{"compound": "Cl in place of Ti at the (011) twin boundary in C54-phase TiSi2", "system": "0.88 solutes/nm², a < b < c setting", "method": "r2SCAN", "remark": "not checked against measurements", "ΔE_seg, most stable site, referenced to the like site in bulk TiSi2 (negative for binding) [eV]": -1.19}
{"compound": "W(110) (clean surface)", "system": "reaction HfCl4 → HfCl3* + Cl* at a full inhibitor layer of C6H6 (bound by C6H6 → C6H5* + ½ H2; 2.7 per nm²), less one molecule per cell,, 1.48 nm² supercell, gas pressure 10 Pa", "method": "transition-state theory on optB88-vdW//r²SCAN+rVV10", "remark": "not checked against measurements; from a constrained structure, not a true saddle; the product can fall back, so it assumes a further step that takes 1 s; with estimated vibrations", "log10 of the site-normalized net reaction rate in s⁻¹ at 150 °C, with competing channels neglected": -0.4, "log10 of the site-normalized net reaction rate in s⁻¹ at 250 °C, with competing channels neglected": -0.2, "log10 of the site-normalized net reaction rate in s⁻¹ at 350 °C, with competing channels neglected": -0.1}
{"compound": "elementary step CH2OH* + * → CH2* + OH* on Mo(321)", "method": "rev-vdW-DF2", "remark": "not checked against measurements", "reaction energy for separately adsorbed reactants and products [eV]": -1.78}
{"compound": "(Y, F)-codoped HfO2 in the antipolar Pbca structure (3.12% cation and 1.56% anion substitution, respectively)", "system": "0 GPa, Hf31YO63F quasirandom supercell, single configuration", "method": "PBEsol", "remark": "not checked against measurements", "pseudocubic short-axis length [Å]": 5.001, "intermediate axis length of the pseudocubic unit cell [Å]": 5.059, "longest pseudocubic lattice constant [Å]": 5.225}
{"compound": "unsupported 4-cation-layer HfO2 (001) slab cleaved from the monoclinic P21/c phase", "system": "surface oxygen replaced by fluorine (2 F per O), 2 O exchanged per side per 26 Å²", "method": "r²SCAN on r²SCAN+rVV10 geometries", "remark": "not checked against measurements", "specific surface energy (mean of both faces, relative to the crystal and free HF and H2O at 0 K) [J m-2]": -1.09, "E_form referenced to monoclinic P21/c bulk and free molecular HF and H2O at 0 K [meV per cation]": -449.6, "E(products) − E(reactants) per O replaced by 2 F when the clean slab reacts with HF and liberates H2O [eV]": -2.332, "absolute value of the vacuum-level discontinuity across the film [eV]": 0.00}
{"compound": "isolated neutral Ca–Ba diatomic system", "system": "lowest potential curve found, separated-atom asymptote set to zero", "method": "scalar-relativistic ωB97M-V", "remark": "not checked against measurements", "interaction potential at an internuclear distance of 2.2 Å [eV]": 4.352, "interaction potential at an internuclear distance of 2.4 Å [eV]": 2.763, "interaction potential at an internuclear distance of 2.6 Å [eV]": 1.962, "interaction potential at an internuclear distance of 2.8 Å [eV]": 1.534, "interaction potential at an internuclear distance of 3 Å [eV]": 1.315, "interaction potential at an internuclear distance of 3.25 Å [eV]": 0.982}
{"compound": "two-terminal structure with fcc Rh(111) leads joined by a bcc W(110) film of 7 atomic layers", "system": "films in order from the bottom, supercell of 6/5/6 surface cells, strained ≤ 2.6% to match, close-packed rows of each film at 19° then 19° to those of the film below, lower and upper leads as twin variants", "method": "r2SCAN", "remark": "an idealized interface", "interface distance d_int between W and the top Rh [Å]": 2.24, "shortest interatomic distance between the W layer and the Rh above it [Å]": 2.44}
{"compound": "H_i in amorphous InGaZnO4 with a low mass density of 4.75 g/cm³", "system": "number of atoms: 168, sample index: 3", "method": "HSE06 (relaxed in HSE06)", "remark": "a learned potential made the glass; not checked against measurements; the RPA puts such levels lower in energy", "E_CBM − ε(+1/-1) for the lowest-energy site at each q (hydride only at q = -1) [eV]": -0.53, "(+1/-1) charge transition level below the conduction band minimum, between the most stable site of each charge state [eV]": -0.36}
{"compound": "iridium (Ir)", "space_group": "Fm-3m, No. 225", "system": "Re_Ir center", "method": "RPBE + defect scattering theory", "remark": "spin-orbit coupling would change it", "specific residual resistivity (dilute limit) [μΩ cm per at.%]": 1.35}
{"compound": "dissociation of TaCl3 into TaCl2 and Cl in the gas phase", "method": "CCSD(T)//ωB97X-D3(BJ)", "remark": "not checked against measurements; a ground state's spin is unsure", "bond cleavage energy at 0 K [eV]": 4.79}
{"compound": "Zr in place of one Rh atom 2.2 Å below the Rh(111) surface", "method": "rev-vdW-DF2", "h_Zr above the clean-surface top atomic plane [Å]": -2.05, "Zr off-centering distance [Å]": 0.10, "shortest Zr–Rh distance [Å]": 2.67, "q_Bader(Zr) [e]": 1.60, "maximum host-atom displacement [Å]": 0.11}
{"compound": "Ru(0001) (clean surface)", "system": "reaction Ru(tmm)(CO)3 → C7H5O3Ru* + H* (by C-H scission; Ru(tmm)(CO)3 = tricarbonyl(trimethylenemethane)ruthenium) at a full inhibitor layer of butanethiol (bound by BuSH → C4H9S* + ½ H2; 5.7 per nm²), cell footprint 1.57 nm²", "method": "rev-vdW-DF2//r²SCAN+rVV10", "remark": "not checked against measurements; from a constrained structure, not a true saddle; the inhibitors move aside, over an unknown barrier", "E_TS relative to the separated reactants [eV]": 4.75, "activation energy from the adsorbed state [eV]": 5.05, "ΔE_TS, inhibited minus uninhibited surface, each at its best site [eV]": 7.78}
{"compound": "the gas-phase dissociative ionization e⁻ + Si(O)HBr → SiHBr⁺ + O + 2 e⁻", "method": "CCSD(T)//ωB97X-D3(BJ)", "remark": "not checked against measurements", "thermochemical onset at 0 K [eV]": 15.02}
{"compound": "(110)-oriented germanium with hydrogen surface termination outside the reaction site", "system": "band of the symmetric Si-H stretch of SiH3 bonded to Ge (one mode per cell) at the reacting site after the step SiH4(g) → SiH3* + H* (at two bonded surface atoms (bare Ge and bare Ge)), cell covering 1.4 square nanometres", "method": "r²SCAN+rVV10", "remark": "the product may have lower forms", "mean bond length ⟨r⟩ of the stretching bonds [Å]": 1.486, "longitudinal Cartesian force constant between the bonded atoms [eV/Å²]": 16.6}
{"compound": "alpha-quartz silicon dioxide", "system": "(As_Si–H_i) defect complex, M_tot = 0 μ_B at q = 0, M_tot = 1 μ_B at q = -1", "method": "HSE06", "remark": "it has rearranged away from the named sites; one charge is never the lowest (negative U); one vibration describes it poorly; from an extrapolated curve; such barriers missed their lab check, and real ones can be far lower", "classical electron trapping barrier from configuration-coordinate potential energy curves, defect charge 0 before capture [eV]": 0.82, "Marcus barrier for electron capture in charge state 0 [eV]": 0.43, "E_b (Marcus), hole capture, q = -1 [eV]": 1.49}
{"compound": "second transition state in the aqueous cleavage of the Ge-H bond of Ge(GeH3)2(OH)-H (a cluster model of germanium) by F⁻", "system": "3 further explicit waters, etchant at 1 mol/L, direct path with no adduct; at this point: H transfer", "method": "ωB97M-V/SMD//B3LYP-D4", "intrinsic atomic orbital partial charge on the central germanium atom [e]": 0.94, "IAO charge q(H) of the leaving atom [e]": -0.43}
{"compound": "CuAu-ordered AlAs2Ga", "system": "Mg_Al center, alloy with an ordered atomic arrangement", "method": "r²SCAN with HSE06 band edges + a hydrogenic model with r²SCAN's band mass", "remark": "this method missed its lab check", "acceptor ionization energy (0/−) [eV]": 0.04, "(0/−) CTL below the CBM [eV]": 1.81}
{"compound": "hydrolysis of Si(OSiH3)2(NH2)-OSiH3 (a SiON cluster model) at the Si-O bond by liquid water", "system": "+3 explicit H2O, pure H2O, associative", "method": "ωB97M-V/SMD//B3LYP-D4", "remark": "this method missed its lab check", "electronic energy of the reactant complex relative to the isolated reactants [kJ/mol]": -28.3, "E_el(TS1) − E_el(separated reactants) for Si–O bond formation with 3 H transfers [kJ/mol]": 18.7, "electronic energy ΔE of the addition intermediate referenced to the free reactants [kJ/mol]": -77.0, "electronic energy ΔE_el of the second TS (H transfer with rupture of the Si–O bond) referenced to the infinitely separated reactants [kJ/mol]": 9.3, "product complex (PC) electronic energy relative to infinitely separated reactants [kJ/mol]": -67.1}
{"compound": "the reaction SiOH* → OH* + Si* on Si-terminated tetragonal WSi2(112)", "method": "harmonic transition-state theory on optB88-vdW//rev-vdW-DF2", "remark": "the same calculation in rev-vdW-DF2 missed its lab check on barriers; no saddle, as the path falls straight to the products", "lg(k_fwd/s⁻¹) at 200 °C": 10.2, "lg(k_fwd/s⁻¹) at 300 °C": 10.6, "lg(k_fwd/s⁻¹) at 400 °C": 10.8, "base-10 logarithm of the per-site reverse rate constant in s⁻¹ at 300 °C and unit coverages": 5.3}
{"compound": "gaseous BMe2(AsH3)", "system": "name: (arsine)dimethylboron", "method": "ωB97M-V//ωB97X-D3(BJ)", "B(2p) character of the hole left by vertical ionisation [%]": 48, "H(1s) character of the hole left by vertical ionisation [%]": 30, "As(4p) character of the hole left by vertical ionisation [%]": 9, "hole-orbital weight outside the occupied free-atom shells (vertical ionization) [%]": 10, "RMS radius of the vertically ionized orbital [Å]": 2.0}
{"compound": "rutile GeO2", "space_group": "P42/mnm", "system": "P on Ge's site, charge +1, no free-carrier scattering, 1e20 defects/cm³", "method": "HSE06 (partly with r²SCAN force constants) + T-matrix and Boltzmann transport", "remark": "the same calculation in r2SCAN missed its lab check on dopants that give free carriers", "mean phonon-defect scattering rate τ⁻¹ at 1.5 THz from the mass perturbation V_M alone [ns⁻¹]": 0.049, "mean phonon-defect scattering rate τ⁻¹ at 2 THz from the mass perturbation V_M alone [ns⁻¹]": 0.15, "mean phonon-defect scattering rate τ⁻¹ at 3 THz from the mass perturbation V_M alone [ns⁻¹]": 0.81, "mean phonon-defect scattering rate τ⁻¹ at 4 THz from the mass perturbation V_M alone [ns⁻¹]": 3.3, "mean phonon-defect scattering rate τ⁻¹ at 6 THz from the mass perturbation V_M alone [ns⁻¹]": 27, "mean phonon-defect scattering rate τ⁻¹ at 8 THz from the mass perturbation V_M alone [ns⁻¹]": 50}
{"compound": "amorphous Si3N4 with 4.3×10¹⁴ cm⁻² NH2 and 4.3×10¹⁴ cm⁻² NH", "system": "inhibitor layer of hexafluoroacetylacetone (enol) (bound by Hhfac + NH2* → C5HO2F6* + NH3), cell footprint 1.16 nm²", "method": "optB88-vdW//r²SCAN+rVV10", "remark": "r2SCAN+rVV10 missed its lab check on layers' densities and losses; one patch of a glass that a learned potential made; the slab has a lower form", "θ_sat, until sites run out or further molecules gain over 0.5 eV less than the first [molecules per nm²]": 1.7}
{"compound": "wurtzite Al0.67Sc0.33N with substitutional Zn on 12.5% of cations, charge-compensated by N vacancies on 4.17% of the N sublattice", "system": "0 GPa, Al26Sc16Zn6N46 quasirandom supercell, single configuration", "method": "r2SCAN", "remark": "not checked against measurements", "a lattice parameter [Å]": 3.314, "lattice constant c [Å]": 4.966}
{"compound": "Ti(HN(CH3)2)(N(CH3)2)2Cp(NH) adsorbed on N/Ti-terminated TiN(100)", "method": "optB88-vdW//rev-vdW-DF2", "remark": "the same calculation in rev-vdW-DF2 missed its lab check", "formation energy ΔE_f with respect to solid titanium and gaseous CH4, NH3 and H2 [eV]": 6.16}
{"compound": "ruthenium monoaluminide (RuAl)", "space_group": "Pm-3m, No. 221", "system": "free-standing (100) slab, 1.04 nm thick,, 7-atomic-layer slab, Al termination on both surfaces, ordered N overlayer adsorbed on the upper one at a coverage of 5.6 atoms/nm²", "method": "r2SCAN", "remark": "not checked against measurements", "adsorption energy per N atom relative to ½ N2 (negative = bound, no ZPE) [eV]": -0.06}
{"compound": "formation of Nb(N(CH3)2)I4 and SiH3I from NbI5 and SiH3N(CH3)2 by gas-phase ligand exchange", "method": "PW6B95-D3(BJ)//ωB97X-D3(BJ)", "remark": "not checked against measurements", "ΔH‡(298 K) relative to separated reactants on the singlet surface [kJ/mol]": 30.4}
{"compound": "formation of SiI* and iPr-AMD* from SiIN(C(CH3)(NCH(CH3)2))(CH(CH3)2)* on δ-Ni2Si(100) terminated by nickel (unit cell edges b < a < c)", "system": "iPr-amd: N,N'-diisopropylacetamidinate", "method": "r²SCAN+rVV10//rev-vdW-DF2", "remark": "not checked against measurements; a bond is so stretched that an adsorbate may be little more than its pieces", "reaction energy for separately adsorbed reactants and products [eV]": 0.01}
{"compound": "HCl on (2×1) Si0.5Ge0.5(100) with the dimer dangling bonds saturated by chlorine, one Cl per dimer atom", "system": "molecular adsorption, coverage 0.82 nm⁻²", "method": "RPA@PBEsol//r²SCAN+rVV10", "remark": "not checked against measurements; one random arrangement of the alloy", "E_ad (negative values indicate attraction to the surface) [eV]": -0.12}
{"compound": "electron-impact ion-pair formation from gas-phase SnCl(NH2)3 yielding SnCl(NH2)2⁺ and NH2⁻", "method": "CCSD(T)//ωB97X-D3(BJ)", "remark": "not checked against measurements", "thermochemical onset at 0 K [eV]": 9.72}
{"compound": "gas-phase reaction AlMeCl2(thf) → AlMeCl2 + THF", "system": "thf: tetrahydrofuran", "method": "ωB97M-V//PBE0-D3(BJ)", "remark": "this method missed its lab check", "bond dissociation enthalpy (BDE) at 298 K [kJ/mol]": 133.5, "G(products) − G(reactants) at 298 K and 1 bar [kJ/mol]": 82, "G(products) − G(reactants) at 500 K and 1 bar [kJ/mol]": 47, "G(products) − G(reactants) at 700 K and 1 bar [kJ/mol]": 12}
{"compound": "β-gallia", "system": "Ca_Ga center, 4i lattice site, nearest-neighbour shell of 6 O atoms, mean separation 2.00 Å", "method": "DD-RSH-CAM", "remark": "a lower state may be missing; a further charge may be stable; this method missed its lab check", "minimum stable charge state [e]": -1}
{"compound": "Cu(111) (clean surface)", "system": "bis(ethylcyclopentadienyl)ruthenium adsorbed on a full inhibitor layer of butanethiol (bound by BuSH → C4H9S* + ½ H2; 6.1 per nm²), less one molecule per cell,, 1.48 nm² supercell, gas pressure 10 Pa", "method": "transition-state theory on r²SCAN+rVV10", "remark": "not checked against measurements; with estimated vibrations", "log10(θ) at adsorption-desorption equilibrium for the intact molecule, 250 °C, reactions ignored": -7.8}